First-principles data

1. SrHfCu4Al2 [#187]: r2SCAN meta-GGA density 6.740 g/cm³, mean distance to the nearest neighbour 2.596 Å, lattice constant a 4.260 Å, lattice constant c 9.003 Å, mean distance from the Sr site to its 8 nearest neighbours 3.143 Å
2. Zr5Ta [#189]: DFT (PBEsol) density 8.172 g/cm³, mean distance to the nearest neighbour 3.051 Å, lattice constant a 5.424 Å, lattice constant c 5.081 Å, mean distance from the Zr site to its 12 nearest neighbours 3.130 Å
3. ordered W1.5Mo1.5AlC2 [#156]: DFT (PBEsol) density 10.65 g/cm³, mean distance to the nearest neighbour 2.219 Å, lattice constant a 3.022 Å, lattice constant c 18.57 Å, mean distance from the W site to its 3 nearest neighbours 2.089 Å
4. L12 PtAu3: r2SCAN meta-GGA density 19.30 g/cm³, mean distance to the nearest neighbour 2.881 Å, lattice constant a 4.074 Å, mean distance from the Au site to its 12 nearest neighbours 2.881 Å
5. MgHfZn6 [#123]: r2SCAN meta-GGA density 7.790 g/cm³, mean distance to the nearest neighbour 2.795 Å, lattice constant a 4.042 Å, lattice constant c 7.764 Å, mean distance from the Hf site to its 12 nearest neighbours 2.830 Å
6. SnZnO2 [#141]: r2SCAN meta-GGA density 6.715 g/cm³, lattice constant a 4.865 Å, lattice constant c 9.032 Å, mean distance from the Sn site to its 6 nearest neighbours 2.489 Å
7. MgZn2Te3 [P3m1]: HSE06 hybrid DFT density 4.872 g/cm³, mean distance to the nearest neighbour 2.681 Å, lattice constant a 4.412 Å, lattice constant c 10.87 Å, mean distance from the Mg site to its 4 nearest neighbours 2.762 Å
8. Hf3Nb3Pd2 [#71]: r2SCAN meta-GGA density 11.47 g/cm³, mean distance to the nearest neighbour 2.811 Å, lattice constant a 4.589 Å, lattice constant b 4.700 Å, lattice constant c 13.78 Å, mean distance from Nb to its 14 nearest neighbours 3.080 Å
9. Y4BNS2 [#10]: r2SCAN meta-GGA density 4.828 g/cm³, mean distance to the nearest neighbour 2.602 Å, lattice constant a 6.495 Å, lattice constant b 3.701 Å, lattice constant c 6.716 Å, β of the conventional cell 108.7 °
10. BaCdBiF [P4/nmm]: r2SCAN meta-GGA density 7.355 g/cm³, mean distance to the nearest neighbour 2.852 Å, lattice constant a 4.683 Å, mean distance from the Cd site to its 8 nearest neighbours 3.159 Å
11. tin(IV) selenide [#227]: HSE06 hybrid DFT density 5.644 g/cm³, mean distance to the nearest neighbour 2.710 Å, lattice constant a 10.92 Å, mean distance from Se to its 3 nearest neighbours 2.710 Å [measured: SnSe2 (trigonal, P-3m1): density = 6.01 g/cm³]
12. PtAl3 [#63]: r2SCAN meta-GGA density 7.687 g/cm³, mean distance to the nearest neighbour 2.661 Å, lattice constant a 7.661 Å, lattice constant b 8.046 Å, lattice constant c 3.869 Å, mean distance from the Pt site to its 12 nearest neighbours 2.787 Å
13. ordered SrSe0.5Te0.5 [#129]: r2SCAN meta-GGA density 3.980 g/cm³, mean distance to the nearest neighbour 3.012 Å, lattice constant a 5.408 Å, lattice constant c 10.89 Å, mean distance from the Se site to its 5 nearest neighbours 2.936 Å
14. CuAl2AsS2 [#119]: HSE06 hybrid DFT density 3.544 g/cm³, mean distance to the nearest neighbour 2.330 Å, lattice constant a 3.840 Å, lattice constant c 16.30 Å, mean distance from the S site to its 4 nearest neighbours 2.323 Å
15. Ti2Cd [#139]: r2SCAN meta-GGA density 6.344 g/cm³, mean distance to the nearest neighbour 2.821 Å, lattice constant a 2.840 Å, lattice constant c 13.51 Å, mean distance from the Cd site to its 12 nearest neighbours 3.029 Å [measured: a = 2.865 Å (C11b)]
16. scandium(III) selenide [#148]: r2SCAN meta-GGA density 4.401 g/cm³, mean distance to the nearest neighbour 2.678 Å, lattice constant a 6.690 Å, lattice constant c 19.09 Å, mean distance from the Se site to its 4 nearest neighbours 2.710 Å [measured: Sc2Se3 (Sc2S3 type, orthorhombic, Fddd): density = 4.55 g/cm³ (298 K)]